Computed values

With GGA-PBE, we obtain for Cd₃S₂Se [P-3m1] a total density of states (TDOS) at E_F of 0.074 states/eV per atom.